1. WOTe7Cl5 (Pcca), (010) surface: r2SCAN+rVV10 (remark: perhaps lowered by a distortion) surface energy 0.26 J/m²